First-principles data

formula	space group	method	remark	result
VMo11	Immm	r²SCAN	-	number of electrons in occupied 3d states per V atom 3.8; occupied V 3d band center relative to the Fermi level -1.95 eV; number of electrons in occupied 4d states per Mo atom 5.2; occupied Mo 4d band center relative to the Fermi level -2.88 eV
monoclinic Ca8Ir2Sn	C2, No. 5	r²SCAN	-	DOS at EF with SOC 0.53 per eV per atom
monoclinic Sr2CmNbO6	P21/c, No. 14	r²SCAN	-	number of electrons in occupied 2p states per O atom 5.0; occupied O 2p band centre relative to the VBM -2.74 eV
CePdGa	Pnma	r²SCAN	-	volume per atom 20.9 Å³ per atom
tetragonal BaMg2Sr2	P4/mbm, No. 127	r²SCAN	-	width of the photon-energy range with hyperbolic dispersion 0.00 eV; average interband ε₂ between 800 and 2500 nm 31
hexagonal Au6YZn6	P6/mmm, No. 191	r²SCAN	-	imaginary part of the interband dielectric function at 0.5 eV 90; imaginary part of the interband dielectric function at 0.75 eV 80; imaginary part of the interband dielectric function at 1 eV 61; imaginary part of the interband dielectric function at 1.25 eV 57; imaginary part of the interband dielectric function at 1.5 eV 37; imaginary part of the interband dielectric function at 2 eV 20
monoclinic NaO5PbV	C2/c, No. 15	r²SCAN	-	enthalpy of formation -1.91 eV/atom
tetragonal Ca2MnO3	I4/mmm, No. 139	r²SCAN+U	-	Neel temperature 31 K; magnetic transition temperature (MFA) 74 K; Curie-Weiss temperature θCW -114 K; energy span of the magnon dispersion 9.3 meV; maximum magnon velocity 4.7 km s⁻¹
hexagonal Mg17Sr2	P63/mmc, No. 194	r²SCAN	-	color coordinate L* 93; redness (a*) 0.00; CIELAB b* -1; C*ab 1
monoclinic Ho2K3NdTe6	C2/m, No. 12	r²SCAN+rVV10	4f levels left out	energy above the convex hull 3 meV atom⁻¹; mass density 5.32 g/cm^3; formation enthalpy with spin-orbit coupling -1.640 eV/atom
filled skutterudite Fe4P12Tb	-	r²SCAN	-	plasma frequency ωp 1.60 eV; Fermi velocity vF (rms) 1.72 ×10⁵ m/s; ρ0 × λ 38.7 ×10⁻¹⁶ Ω m²
tetragonal CoPt3Rh12	P4/mmm, No. 123	r²SCAN	-	distance between the nearest cobalt and rhodium atoms 2.64 Å; first-neighbor distance r(Rh–Rh) 2.64 Å; distance between the nearest rhodium and platinum atoms 2.70 Å
tetragonal B2Fe5MoTi2	P4/mbm, No. 127	r²SCAN	-	electric field gradient Vzz at Ti 0.82 ×10²¹ V/m²; (Vxx − Vyy)/Vzz at the Ti site 0.79; Ti NQCC (absolute value) 4.92 MHz; highest Ti NQR frequency 0.985 MHz; electric field gradient Vzz at Mo -3.23 ×10²¹ V/m²; (Vxx − Vyy)/Vzz at the Mo site 0.00
orthorhombic AuGa2LaMg	Imm2, No. 44	r²SCAN	-	worst-axis ρ0λ 19.8 ×10⁻¹⁶ Ω m²
orthorhombic AuCTi2	Cmcm, No. 63	r²SCAN	-	color coordinate L* 76; redness (a*) 4; CIELAB b* 5; C*ab 6
tetragonal AgGaS4Zn2	I-42m, No. 121	r²SCAN	-	pressure coefficient of the band gap dE_g/dP 56.9 meV/GPa; calculated volume deformation potential of the band gap aV -4.24 eV; calculated direct-gap volume deformation potential aV -4.24 eV; bulk modulus 74.6 GPa
tetragonal Bi2FePdZr2	I-42d, No. 122	r²SCAN shifted to the HSE06 gap	-	calculated blueshift of the absorption onset from the bandgap 0.61 eV; photon energy at which the direct absorption coefficient reaches 10 μm⁻¹ 1.77 eV; absorption coefficient at 589 nm from direct transitions 62 per μm; photovoltaic efficiency limit of a 0.5 μm film from direct optical transitions 16.8 %
rhombohedral I2Y	R3m, No. 160	r²SCAN+rVV10	-	energy above the convex hull 0.0 meV atom⁻¹; atomization energy per atom 3.91 eV/atom; mass density 5.29 g/cm^3; formation enthalpy with spin-orbit coupling -1.477 eV/atom
rhombohedral Cu9MgY2	R-3m, No. 166	r²SCAN	-	color coordinate L* 83; redness (a*) 2; CIELAB b* 6; C*ab 7
tetragonal B14NiSc4	P4/mnc, No. 128	r²SCAN	-	N_3d(EF) of Sc in states/(eV·Sc atom) 0.26; N_3d(EF) of Ni in states/(eV·Ni atom) 0.31; N_2p(EF) of B in states/(eV·B atom) 0.074
tetragonal AlCrO6Sn	P42nm, No. 102	r²SCAN+U	-	volume per atom 10.0 Å³ per atom
orthorhombic LaN4Na2Re	Pmn21, No. 31	r²SCAN shifted to the HSE06 gap	-	RI at 589 nm (along a) 2.52; index of refraction for b-polarized light (589 nm) 2.29; index of refraction along c at a wavelength of 589 nm 2.35
C28H34N8O4Se2	P-1	r²SCAN+rVV10	-	⟨V_Bader⟩(C) 8.3 Å3; ⟨V_Bader⟩(H) 6.2 Å3; ⟨V_Bader⟩(O) 17.4 Å3; ⟨V_Bader⟩(N) 13.5 Å3; ⟨V_Bader⟩(Se) 26.2 Å3
K6GeBr8	R-3	r²SCAN + SOC	-	valence-band spin splitting 0.00 meV; linear-in-k valence-band spin-splitting parameter 0.00 eV Å; conduction band spin-splitting energy 0.00 meV; spin-splitting coefficient α for conduction electrons 0.00 eV Å
rhombohedral MnS10Ta4	R3m, No. 160	r²SCAN+rVV10	-	N_3d(EF) of Mn in states/(eV·Mn atom) 0.17; N_5d(EF) of Ta in states/(eV·Ta atom) 1.23; N_3p(EF) of S in states/(eV·S atom) 0.17
monoclinic Pd3Si2Sr2	C2/m, No. 12	r²SCAN	-	⟨V_Bader⟩(Sr) 19.6 Å3; ⟨V_Bader⟩(Pd) 23.2 Å3; ⟨V_Bader⟩(Si) 19.8 Å3
CH3KO4S	P21/c	r²SCAN+rVV10	-	stiffness matrix element C44 12.5 GPa; stiffness matrix element C55 10.4 GPa; stiffness matrix element C66 9.6 GPa; stiffness matrix element C15 -2.1 GPa; stiffness matrix element C25 1.5 GPa; stiffness matrix element C35 2.9 GPa
La8As3NSe4	R-3m	r²SCAN+rVV10	-	unscreened free-carrier plasma energy ħω_p 3.12 eV; smallest eigenvalue of the unscreened plasma frequency tensor 2.96 eV; lowest plasmon energy ħω_pl 1.53 eV; width of the transparent window on the high-energy side of the plasmon 0.00 eV; percentage of solar radiation absorbed by an opaque slab 62 %; T_lum (film thickness 10 nm) 70 %
Na2Pd(SO4)2	P-1	HSE06	-	calculated minimum direct energy gap 3.79 eV; calculated Eg^SOC 3.76 eV
tetragonal AgInMg14	P4/mmm, No. 123	r²SCAN	-	rigidity modulus 15.1 GPa; elastic modulus 40.5 GPa; Poisson's ratio 0.34; mass density 2.67 g/cm^3; bulk modulus 42.8 GPa; Ranganathan–Ostoja-Starzewski anisotropy index 7.8
monoclinic C8HN4O2Rb	P21/c, No. 14	HSE06	-	calculated energy band gap 2.21 eV
orthorhombic Ge2LaPd	Immm, No. 71	r²SCAN	-	N_5d(EF) of La in states/(eV·La atom) 0.45; N_4f(EF) of La in states/(eV·La atom) 0.076; N_4d(EF) of Pd in states/(eV·Pd atom) 0.20; N_4s(EF) of Ge in states/(eV·Ge atom) 0.039; N_4p(EF) of Ge in states/(eV·Ge atom) 0.28